Computed values

Crystal & System & Functional & Remark & Result \\
\hline
polar orthorhombic HfO$_{2}$ (space group 29) with cation-site Lu at 6.25% and compensating O vacancies on 1.56% of the O sublattice & cell and ions relaxed to zero stress, single Hf$_{30}$Lu$_{2}$O$_{63}$ SQS cell & DFT (LDA) & - & mean static relative permittivity at constant strain 20.9; low-frequency dielectric constant along [100], the long axis, at constant strain 18.7; static dielectric constant along b at fixed strain 22.7; ε$_{33}$^S (static, polar axis c) 21.3 \\
polar orthorhombic HfO$_{2}$ with Si substituting for 6.25% of the cations & (001) epitaxial film, -1% biaxial strain, alloy modeled by one Hf$_{30}$Si$_{2}$O$_{64}$ SQS & DFT-PBEsol & not checked against measurements & mean static relative permittivity at constant strain 24.0; low-frequency dielectric constant along the growth direction at constant strain 26.9; mean electronic dielectric constant 5.05; low-frequency dielectric constant along [100], the long axis, at constant strain 19.1; static dielectric constant along b at fixed strain 26.1; ε$_{33}$^S (static, polar axis c) 26.9 \\
Pca2₁ HfO$_{2}$ & (111) growth plane, -3% biaxial strain & r²SCAN+rVV10 & not checked against measurements & mean static relative permittivity at constant strain 19.7; low-frequency dielectric constant along the growth direction at constant strain 21.6; mean electronic dielectric constant 4.76; low-frequency dielectric constant along [100], the long axis, at constant strain 17.5; static dielectric constant along b at fixed strain 20.8; ε$_{33}$^S (static, polar axis c) 20.9 \\
perovskite SrTiO$_{3}$ with 1 substitutional W_Ti and 1 V_Sr in 4 formula units & most stable configuration found, fully relaxed, P1 symmetry, pseudocubic a ≤ b ≤ c, clamped single-domain values at 0 K & r²SCAN+rVV10 with PBEsol's Born charges and ε∞ & this method missed its lab check; the cell is polar, so this may be a frozen ferroelectric's response; omits the quantum motion that keeps real SrTiO3 non-polar & mean static relative permittivity 133; zero-frequency relative permittivity along a 211; static relative permittivity along the b axis 125; static permittivity parallel to the c axis 65.0 \\
polar orthorhombic ZrO$_{2}$ with Ge substituting for 6.25% of the cations & (111) epitaxial film, +1% biaxial strain, alloy modeled by one Zr$_{30}$Ge$_{2}$O$_{64}$ SQS & DFT-r2SCAN & not checked against measurements & mean static relative permittivity at constant strain 29.3; low-frequency dielectric constant along the growth direction at constant strain 30.1; mean electronic dielectric constant 4.96; low-frequency dielectric constant along [100], the long axis, at constant strain 21.0; static dielectric constant along b at fixed strain 33.0; ε$_{33}$^S (static, polar axis c) 34.0 \\
tetragonal (P42/nmc) Hf$_{0.5}$Zr$_{0.5}$O$_{2}$ doped with 6.25 at.% Si (cation basis) & +2% biaxial strain relative to the polar phase's (111) plane, lowest-energy orientation for this phase, one Hf$_{15}$Zr$_{15}$Si$_{2}$O$_{64}$ SQS cell & r²SCAN+rVV10 & this method missed its lab check; the tetragonal cell is distorted, and is tetragonal only on average & mean static relative permittivity at constant strain 28.2; strain-clamped static relative permittivity normal to the film, c axis at about 55° to the normal 25.3; smallest principal component of the clamped static dielectric tensor 21.3; middle principal static relative permittivity at fixed strain 28.1; maximum principal value of the clamped static dielectric tensor (constant strain) 35.0 \\
a (110) superlattice of rutile TiO2 and ZrO2 & 2 and 2 cation planes in turn, stress-free, space group P-1, the ideal rutile cell's axes a ≤ b, single domain at 0 K and fixed strain & DFT (LDA) & the same calculation in r2SCAN+rVV10 missed its lab check; undoped rutile TiO2 comes out much too soft & mean static relative permittivity 53.5; out-of-plane static relative permittivity 51.7; zero-frequency relative permittivity along a 39.0; static relative permittivity along the b axis 41.4; static permittivity parallel to the c axis 80.1 \\
tetragonal (P42/nmc) ZrO$_{2}$ doped with 18.8 at.% Ce (cation basis) & cell and ions relaxed to zero stress, single Zr$_{26}$Ce$_{6}$O$_{64}$ SQS cell & r²SCAN+rVV10 & this method missed its lab check & mean static relative permittivity at constant strain 45.0; smallest principal component of the clamped static dielectric tensor 22.3; middle principal static relative permittivity at fixed strain 54.5; maximum principal value of the clamped static dielectric tensor (constant strain) 58.2 \\
polar orthorhombic ZrO$_{2}$ with Ti substituting for 25% of the cations & cell and ions relaxed to zero stress, single Zr$_{24}$Ti$_{8}$O$_{64}$ SQS cell & DFT-r2SCAN & the polar phase is strongly distorted; the cell is held, and may deform if free & mean static relative permittivity at constant strain 37.6; low-frequency dielectric constant along [100], the long axis, at constant strain 21.7; static dielectric constant along b at fixed strain 44.4; ε$_{33}$^S (static, polar axis c) 46.8 \\
BaTiO$_{3}$ (perovskite, 8 f.u.) with 1 Al-for-Ti and 1 Ta-for-Ti substitutions & energetically preferred among the configurations studied, no residual stress, space group No. 8 (Cm), a ≤ b ≤ c (pseudocubic), monodomain at 0 K with strain held fixed & r²SCAN+rVV10 with PBEsol's Born charges and ε∞ & this method missed its lab check; the cell is polar, so this may be a frozen ferroelectric's response & mean static relative permittivity 59.1; zero-frequency relative permittivity along a 67.9; static relative permittivity along the b axis 67.9; static permittivity parallel to the c axis 41.6 \\
Pca2₁ ZrO$_{2}$ & (001) growth plane, +2% biaxial strain & r²SCAN+rVV10 & not checked against measurements & mean static relative permittivity at constant strain 27.5; low-frequency dielectric constant along the growth direction at constant strain 28.6; mean electronic dielectric constant 5.06; low-frequency dielectric constant along [100], the long axis, at constant strain 22.4; static dielectric constant along b at fixed strain 31.4; ε$_{33}$^S (static, polar axis c) 28.6 \\
polar Pca2₁ phase of Hf$_{0.5}$Zr$_{0.5}$O$_{2}$ with 6.25 cat.% Gd and 6.25 cat.% Ta & cell and ions relaxed to zero stress, single Hf$_{14}$Zr$_{14}$Gd$_{2}$Ta$_{2}$O$_{64}$ SQS cell & DFT-PBEsol & - & mean static relative permittivity at constant strain 25.0; low-frequency dielectric constant along [100], the long axis, at constant strain 21.9; static dielectric constant along b at fixed strain 27.9; ε$_{33}$^S (static, polar axis c) 25.3 \\
P21/c monoclinic phase of Hf$_{0.5}$Zr$_{0.5}$O$_{2}$ with Mg dopants at 3.12% of cation sites and charge-neutralizing O vacancies at 1.56% of sites & +1% biaxial strain relative to the polar phase's (111) plane, lowest-energy orientation for this phase, one Zr$_{16}$Hf$_{15}$MgO$_{63}$ SQS cell & r²SCAN+rVV10 & not checked against measurements & mean static relative permittivity at constant strain 19.5; ε$_{⊥}$ at constant strain (long axis ≈55°, twofold axis ≈55° to the film normal, normal within the obtuse monoclinic angle) 21.0; mean electronic dielectric constant 4.83; smallest principal component of the clamped static dielectric tensor 17.2; middle principal static relative permittivity at fixed strain 19.9; maximum principal value of the clamped static dielectric tensor (constant strain) 21.4 \\
Y:Hf$_{0.5}$Zr$_{0.5}$O$_{2}$, tetragonal P42/nmc, 6.25% cation-site substitution with 1.56% compensating and 1.56% additional uncompensated O-site vacancies & cell and ions relaxed to zero stress, single Hf$_{15}$Zr$_{15}$Y$_{2}$O$_{62}$ SQS cell & DFT (LDA) & the same calculation in r2SCAN+rVV10 missed its lab check; functionals disagree widely & mean static relative permittivity at constant strain 39.7; smallest principal component of the clamped static dielectric tensor 23.1; middle principal static relative permittivity at fixed strain 44.4; maximum principal value of the clamped static dielectric tensor (constant strain) 51.6 \\
rutile TiO2 with 4 Zr for Ti in 8 formula units & one quasi-random cell, stress-free, space group Cm, the ideal rutile cell's axes a ≤ b, single domain at 0 K and fixed strain & DFT (LDA) & the same calculation in r2SCAN+rVV10 missed its lab check; the cell is polar, so this may be a frozen ferroelectric's response; undoped rutile TiO2 comes out much too soft & mean static relative permittivity 139; zero-frequency relative permittivity along a 151; static relative permittivity along the b axis 151; static permittivity parallel to the c axis 115 \\
t-Hf$_{0.5}$Zr$_{0.5}$O$_{2}$:Ca (P42/nmc) with 3.12% Ca on the cation sublattice and 1.56% charge-compensating V_O on the O sublattice & +2% biaxial strain relative to the polar phase's (111) plane, lowest-energy orientation for this phase, one Zr$_{16}$Hf$_{15}$CaO$_{63}$ SQS cell & r²SCAN+rVV10 & this method missed its lab check; the tetragonal cell is distorted, and is tetragonal only on average; linear only in small fields & mean static relative permittivity at constant strain 39.1; strain-clamped static relative permittivity normal to the film, c axis at about 55° to the normal 30.6; smallest principal component of the clamped static dielectric tensor 19.6; middle principal static relative permittivity at fixed strain 38.8; maximum principal value of the clamped static dielectric tensor (constant strain) 59.0 \\
tetragonal P42/nmc HfO$_{2}$ with Sc substituting 3.12% of the cation sites and H substituting 1.56% of the anion sites & cell and ions relaxed to zero stress, single Hf$_{31}$ScO$_{63}$H SQS cell & r²SCAN+rVV10 & this method missed its lab check; functionals disagree widely & mean static relative permittivity at constant strain 76.5; smallest principal component of the clamped static dielectric tensor 17.1; middle principal static relative permittivity at fixed strain 101.7; maximum principal value of the clamped static dielectric tensor (constant strain) 110.6 \\
P21/c monoclinic phase of Hf$_{0.5}$Zr$_{0.5}$O$_{2}$ with Ga dopants at 6.25% of cation sites and charge-neutralizing O vacancies at 1.56% of sites & -2% biaxial strain relative to the polar phase's (111) plane, lowest-energy orientation for this phase, one Hf$_{15}$Zr$_{15}$Ga$_{2}$O$_{63}$ SQS cell & DFT-r2SCAN & not checked against measurements; the monoclinic phase is strongly distorted & mean static relative permittivity at constant strain 21.5; static permittivity normal to the film at fixed strain, with its long axis at about 55° to the film's normal, its twofold axis at about 55° to the film's normal and the normal within its acute angle 19.5; mean electronic dielectric constant 4.64; smallest principal component of the clamped static dielectric tensor 15.8; middle principal static relative permittivity at fixed strain 21.2; maximum principal value of the clamped static dielectric tensor (constant strain) 27.6 \\
Ti-doped m-HfO$_{2}$ (P21/c), 6.25 cat% Ti & +2% biaxial strain relative to the polar phase's (001) plane, lowest-energy orientation for this phase, one Hf$_{30}$Ti$_{2}$O$_{64}$ SQS cell & r²SCAN+rVV10 & not checked against measurements & mean static relative permittivity at constant strain 18.5; out-of-plane static dielectric constant at constant strain, long and twofold axes lying in the film plane 21.5; mean electronic dielectric constant 4.68; smallest principal component of the clamped static dielectric tensor 15.1; middle principal static relative permittivity at fixed strain 18.7; maximum principal value of the clamped static dielectric tensor (constant strain) 21.7 \\
t-Hf$_{0.75}$Zr$_{0.25}$O$_{2}$:La (P42/nmc) with 6.25% La on the cation sublattice and 1.56% charge-compensating V_O on the O sublattice & cell and ions relaxed to zero stress, single Hf$_{23}$Zr$_{7}$La$_{2}$O$_{63}$ SQS cell & DFT-r2SCAN & the same calculation in r2SCAN+rVV10 missed its lab check; the tetragonal cell is distorted, and is tetragonal only on average; the cell is held, and may deform if free; linear only in small fields & mean static relative permittivity at constant strain 31.5; smallest principal component of the clamped static dielectric tensor 24.7; middle principal static relative permittivity at fixed strain 34.3; maximum principal value of the clamped static dielectric tensor (constant strain) 35.6 \\
P21/c monoclinic phase of Hf$_{0.5}$Zr$_{0.5}$O$_{2}$ with La dopants at 12.5% of cation sites and charge-neutralizing O vacancies at 3.12% of sites & cell and ions relaxed to zero stress, single Hf$_{14}$Zr$_{14}$La$_{4}$O$_{62}$ SQS cell & DFT-PBEsol & - & mean static relative permittivity at constant strain 20.5; smallest principal component of the clamped static dielectric tensor 17.7; middle principal static relative permittivity at fixed strain 21.1; maximum principal value of the clamped static dielectric tensor (constant strain) 22.8 \\
P21/c ZrO$_{2}$ co-doped with 6.25% Gd and 3.12% Ti on the cation sublattice, charge-compensated by vacancies on 1.56% of O sites & cell and ions relaxed to zero stress, single Zr$_{29}$Gd$_{2}$TiO$_{63}$ SQS cell & DFT-PBEsol & - & mean static relative permittivity at constant strain 20.8; smallest principal component of the clamped static dielectric tensor 17.7; middle principal static relative permittivity at fixed strain 21.4; maximum principal value of the clamped static dielectric tensor (constant strain) 23.3 \\
anatase TiO2 with 1 Y for Ti and 1 Ta for Ti in 8 formula units & lowest arrangement found, stress-free, space group P1, the ideal anatase cell's axes a ≤ b, single domain at 0 K and fixed strain & DFT (LDA) & the same calculation in r2SCAN+rVV10 missed its lab check; the cell is polar, so this may be a frozen ferroelectric's response & mean static relative permittivity 75.2; zero-frequency relative permittivity along a 49.2; static relative permittivity along the b axis 155; static permittivity parallel to the c axis 21.7 \\
Gd,Sc-codoped t-ZrO$_{2}$ (P42/nmc) with 3.12% Gd and 3.12% Sc on the cation sublattice and 1.56% of O sites vacant for charge compensation & cell and ions relaxed to zero stress, single Zr$_{30}$GdScO$_{63}$ SQS cell & DFT-HSE06 & the same calculation in r2SCAN+rVV10 missed its lab check & mean static relative permittivity at constant strain 47.8; smallest principal component of the clamped static dielectric tensor 19.8; middle principal static relative permittivity at fixed strain 61.0; maximum principal value of the clamped static dielectric tensor (constant strain) 62.6 \\
t-ZrO$_{2}$:Gd (P42/nmc) with 6.25% Gd on the cation sublattice and 1.56% charge-compensating V_O on the O sublattice & +3% biaxial strain relative to the polar phase's (001) plane, lowest-energy orientation for this phase, one Zr$_{30}$Gd$_{2}$O$_{63}$ SQS cell & DFT (LDA) & the same calculation in r2SCAN+rVV10 missed its lab check; the tetragonal cell is distorted, and is tetragonal only on average & mean static relative permittivity at constant strain 30.7; clamped static out-of-plane κ for a fourfold axis lying in the film plane 29.2; smallest principal component of the clamped static dielectric tensor 19.3; middle principal static relative permittivity at fixed strain 28.9; maximum principal value of the clamped static dielectric tensor (constant strain) 44.0 \\
Ge-doped m-ZrO$_{2}$ (space group P21/c), 3.12 cat.% Ge, with uncompensated O vacancies at 3.12% of O sites & cell and ions relaxed to zero stress, single Zr$_{31}$GeO$_{62}$ SQS cell & DFT-PBEsol & not checked against measurements & mean static relative permittivity at constant strain 20.6; mean electronic dielectric constant 5.59; smallest principal component of the clamped static dielectric tensor 17.2; middle principal static relative permittivity at fixed strain 21.2; maximum principal value of the clamped static dielectric tensor (constant strain) 23.3 \\
polar orthorhombic ZrO$_{2}$ (space group 29) with cation-site Sr at 3.12% and compensating O vacancies on 1.56% of the O sublattice & (111) epitaxial film, 0% biaxial strain, alloy modeled by one Zr$_{31}$SrO$_{63}$ SQS & DFT (LDA) & not checked against measurements & mean static relative permittivity at constant strain 24.8; low-frequency dielectric constant along the growth direction at constant strain 25.2; mean electronic dielectric constant 5.43; low-frequency dielectric constant along [100], the long axis, at constant strain 21.4; static dielectric constant along b at fixed strain 26.2; ε$_{33}$^S (static, polar axis c) 26.8 \\
P21/c Hf$_{0.5}$Zr$_{0.5}$O$_{2}$ co-doped with 6.25% Y and 3.12% Ce on the cation sublattice, charge-compensated by vacancies on 1.56% of O sites & cell and ions relaxed to zero stress, single Zr$_{15}$Hf$_{14}$Y$_{2}$CeO$_{63}$ SQS cell & DFT (LDA) & - & mean static relative permittivity at constant strain 18.5; smallest principal component of the clamped static dielectric tensor 15.7; middle principal static relative permittivity at fixed strain 19.0; maximum principal value of the clamped static dielectric tensor (constant strain) 20.8 \\
P21/c ZrO$_{2}$ co-doped with 6.25% Gd and 3.12% Ge on the cation sublattice, charge-compensated by vacancies on 1.56% of O sites & cell and ions relaxed to zero stress, single Zr$_{29}$Gd$_{2}$GeO$_{63}$ SQS cell & r²SCAN+rVV10 & - & mean static relative permittivity at constant strain 19.5; smallest principal component of the clamped static dielectric tensor 16.3; middle principal static relative permittivity at fixed strain 20.4; maximum principal value of the clamped static dielectric tensor (constant strain) 22.0 \\
N-substituted m-phase HfO$_{2}$ (P21/c) with an anion-site N fraction of 3.12% and a compensating O-vacancy fraction of 1.56% & no external stress, supercell composition Hf$_{32}$O$_{61}$N$_{2}$ & DFT-r2SCAN & - & mean static relative permittivity at constant strain 17.7; smallest principal component of the clamped static dielectric tensor 15.0; middle principal static relative permittivity at fixed strain 18.5; maximum principal value of the clamped static dielectric tensor (constant strain) 19.5 \\
t-Hf$_{0.5}$Zr$_{0.5}$O$_{2}$:La (P42/nmc) with 6.25% La on the cation sublattice and 1.56% charge-compensating V_O on the O sublattice & +3% biaxial strain relative to the polar phase's (111) plane, lowest-energy orientation for this phase, one Hf$_{15}$Zr$_{15}$La$_{2}$O$_{63}$ SQS cell & DFT-r2SCAN & the same calculation in r2SCAN+rVV10 missed its lab check; the tetragonal cell is distorted, and is tetragonal only on average & mean static relative permittivity at constant strain 34.6; strain-clamped static relative permittivity normal to the film, c axis at about 55° to the normal 32.7; smallest principal component of the clamped static dielectric tensor 24.8; middle principal static relative permittivity at fixed strain 34.3; maximum principal value of the clamped static dielectric tensor (constant strain) 44.8 \\
P21/c monoclinic phase of Hf$_{0.75}$Zr$_{0.25}$O$_{2}$ with Al dopants at 12.5% of cation sites and charge-neutralizing O vacancies at 3.12% of sites & cell and ions relaxed to zero stress, single Hf$_{21}$Zr$_{7}$Al$_{4}$O$_{62}$ SQS cell & DFT-r2SCAN & - & mean static relative permittivity at constant strain 18.0; smallest principal component of the clamped static dielectric tensor 14.9; middle principal static relative permittivity at fixed strain 18.6; maximum principal value of the clamped static dielectric tensor (constant strain) 20.4 \\